Simulation summary

Task: estimate the DFT (r2SCAN) result for a slab model of the (110) surface of In4 Mg1 Sr5 (ca. 9 Å thick).
Answer: near-Fermi-level density of states (DOS, window half-width ≈ 0.2 eV) 0.773 states/eV per atom

Task: estimate the DFT (r2SCAN) result for tetragonal C4 Hf5 N1 in I4/m, no. 87.
Answer: near-Fermi-level density of states (DOS, window half-width ≈ 0.2 eV) 0.138 states/eV per atom

Task: estimate the DFT-LDA result for the (100) surface of monoclinic Bi2 In3 Sr2 in C2/m, no. 12 (11.2 Å thick film).
Answer: near-Fermi-level density of states (DOS, window half-width ≈ 0.2 eV) 0.470 states/eV per atom

Q: What does DFT (r2SCAN) give for a (110) film of NbPdZn2 (about 8 Å thick (on the ordered crystal's own axes))?
A: The near-Fermi-level density of states (DOS, window half-width ≈ 0.2 eV) is 0.624 states/eV per atom.

Q: What does hybrid DFT (HSE06) give for the (11-20) surface of trigonal Co2 Pt1 Te6 in P-31m, no. 162 (6.7 Å thick film) (remark: doubtful)?
A: The near-Fermi-level density of states (DOS, window half-width ≈ 0.2 eV) is 0.320 states/eV per atom.

Task: estimate the DFT-LDA result for the (110) surface of Rh4CoNi4 in I4/mmm (10.8 Å film).
Answer: near-Fermi-level density of states (DOS, window half-width ≈ 0.2 eV) 1.702 states/eV per atom, spin polarization near the Fermi level -13.43 % and maximum local spin moment 1.660 Bohr magnetons

Task: estimate the vdW-DF-cx result for the (110) surface of tetragonal Co2 Cu2 Ni1 in I4mm, no. 107 (3.5 Å thick film).
Answer: near-Fermi-level density of states (DOS, window half-width ≈ 0.2 eV) 1.083 states/eV per atom, spin polarization near the Fermi level -62.75 % and maximum local spin moment 1.774 Bohr magnetons

Q: What does DFT (PBEsol) give for the (11-20) surface of trigonal Ag1 Co1 in P3m1, no. 156 (6.7 Å thick film)?
A: The near-Fermi-level density of states (DOS, window half-width ≈ 0.2 eV) is 0.749 states/eV per atom, the spin polarization near the Fermi level is -60.64 % and the maximum local spin moment is 1.873 Bohr magnetons.

Q: What does r2SCAN+SOC give for the (111) surface of cubic Ge2 Pt1 in Fm-3m, no. 225 (10.4 Å thick film)?
A: The near-Fermi-level density of states (DOS, window half-width ≈ 0.2 eV) is 0.374 states/eV per atom.

Task: estimate the vdW-DF2 result for the (11-20) surface of ScAgSn in P-6m2 (9.3 Å film).
Answer: near-Fermi-level density of states (DOS, window half-width ≈ 0.2 eV) 0.855 states/eV per atom

Task: estimate the DFT-LDA result for the (001) surface of cubic Bi1 Ni1 Se1 in P2<sub>1</sub>3, no. 198 (12.3 Å thick film).
Answer: near-Fermi-level density of states (DOS, window half-width ≈ 0.2 eV) 0.553 states/eV per atom

Q: What does SG4 give for the (100) surface of tetragonal Co2 Ge2 Y1 in P4/nmm, no. 129 (4.0 Å thick film) (remark: doubtful)?
A: The near-Fermi-level density of states (DOS, window half-width ≈ 0.2 eV) is 0.946 states/eV per atom.

Q: What does DFT (r2SCAN) give for HfNbNiSi2 in C2/m?
A: The near-Fermi-level density of states (DOS, window half-width ≈ 0.2 eV) is 0.477 states/eV per atom.

Task: estimate the hybrid DFT (HSE06) result for the (11-20) surface of hexagonal Al1 C2 Mn4 Sn1 in P-6m2, no. 187 (5.9 Å thick film) (remark: not the ground state).
Answer: near-Fermi-level density of states (DOS, window half-width ≈ 0.2 eV) 0.293 states/eV per atom, spin polarization near the Fermi level -10.49 % and maximum local spin moment 3.269 Bohr magnetons

Q: What does HSEsol give for the (100) surface of tetragonal Ag3 Al1 La1 in I4mm, no. 107 (4.3 Å thick film) (remark: doubtful)?
A: The near-Fermi-level density of states (DOS, window half-width ≈ 0.2 eV) is 0.607 states/eV per atom.

Task: estimate the HSEsol result for the (10-10) surface of hexagonal Al3 Hf3 Ni1 Pt2 in P-62m, no. 189 (18.3 Å thick film) (remark: doubtful).
Answer: near-Fermi-level density of states (DOS, window half-width ≈ 0.2 eV) 0.308 states/eV per atom

Q: What does HSEsol give for Hf5CN4 in C2/m?
A: The near-Fermi-level density of states (DOS, window half-width ≈ 0.2 eV) is 0.229 states/eV per atom.

Q: What does DFT (PBEsol) give for the (010) surface of monoclinic Cu1 P4 in P2<sub>1</sub>/c, no. 14 (9.7 Å thick film) (remark: doubtful)?
A: The near-Fermi-level density of states (DOS, window half-width ≈ 0.2 eV) is 0.339 states/eV per atom.

Q: What does hybrid DFT (HSE06) give for the (100) surface of tetragonal Al1 Hf6 Mo1 in I4/mmm, no. 139 (9.0 Å thick film)?
A: The near-Fermi-level density of states (DOS, window half-width ≈ 0.2 eV) is 0.722 states/eV per atom.

Task: estimate the DFT (PBEsol) result for the (010) surface of Ca2C2At in C2/c (8.5 Å film).
Answer: near-Fermi-level density of states (DOS, window half-width ≈ 0.2 eV) 0.341 states/eV per atom

Q: What does DFT (PBEsol) give for the (101) surface of tetragonal Cu4 La3 O2 P4 in I4/mmm, no. 139 (7.9 Å thick film)?
A: The near-Fermi-level density of states (DOS, window half-width ≈ 0.2 eV) is 0.251 states/eV per atom.

Task: estimate the hybrid DFT (HSE06) result for the (10-11) surface of trigonal Co4 Fe1 in P-3m1, no. 164 (8.5 Å thick film).
Answer: near-Fermi-level density of states (DOS, window half-width ≈ 0.2 eV) 0.246 states/eV per atom, spin polarization near the Fermi level -8.16 % and maximum local spin moment 3.169 Bohr magnetons

Task: estimate the HISS result for tetragonal Ir8 Ru1 in I4/mmm, no. 139.
Answer: near-Fermi-level density of states (DOS, window half-width ≈ 0.2 eV) 0.576 states/eV per atom

Task: estimate the HISS result for the (100) surface of tetragonal Cu4 Mn1 Pd4 in I4/mmm, no. 139 (7.9 Å thick film).
Answer: near-Fermi-level density of states (DOS, window half-width ≈ 0.2 eV) 0.223 states/eV per atom, spin polarization near the Fermi level -14.76 % and maximum local spin moment 4.410 Bohr magnetons

Q: What does hybrid DFT (HSE06) give for the (10-11) surface of CaMg6Zn6 in P6/mmm (8.4 Å film) (remark: doubtful)?
A: The near-Fermi-level density of states (DOS, window half-width ≈ 0.2 eV) is 0.326 states/eV per atom.

Task: estimate the BEEF-vdW result for the (100) surface of tetragonal Cu1 Ga2 La1 Zn1 in I-4m2, no. 119 (4.3 Å thick film).
Answer: near-Fermi-level density of states (DOS, window half-width ≈ 0.2 eV) 0.842 states/eV per atom

Task: estimate the DFT (PBEsol) result for the (101) surface of Zr4FeAg in P4/mcc (8.4 Å film).
Answer: near-Fermi-level density of states (DOS, window half-width ≈ 0.2 eV) 1.115 states/eV per atom

Q: What does hybrid DFT (HSE06) give for the (10-10) surface of hexagonal Pd1 Sc1 Y1 in P-62m, no. 189 (18.3 Å thick film)?
A: The near-Fermi-level density of states (DOS, window half-width ≈ 0.2 eV) is 0.818 states/eV per atom.

Q: What does DFT (r2SCAN) give for the (10-10) surface of hexagonal Ag1 Lu1 Sn1 in P6<sub>3</sub>mc, no. 186 (8.0 Å thick film)?
A: The near-Fermi-level density of states (DOS, window half-width ≈ 0.2 eV) is 0.500 states/eV per atom.

Task: estimate the DFT-LDA result for the (110) surface of tetragonal Pd1 Ta1 in P4/mmm, no. 123 (3.9 Å thick film).
Answer: near-Fermi-level density of states (DOS, window half-width ≈ 0.2 eV) 1.063 states/eV per atom

Task: estimate the MS-B86bl result for the (100) surface of tetragonal Au2 Mg1 Sc2 in P4/mbm, no. 127 (19.1 Å thick film) (remark: doubtful: the cells may differ in a second way, such as a distortion that only some of them made, so their differences needn't come from the stated change).
Answer: near-Fermi-level density of states (DOS, window half-width ≈ 0.2 eV) 0.705 states/eV per atom

Task: estimate the BEEF-vdW result for the (11-20) surface of rhombohedral As1 C1 Ti2 in R-3m, no. 166 (4.8 Å thick film).
Answer: near-Fermi-level density of states (DOS, window half-width ≈ 0.2 eV) 0.565 states/eV per atom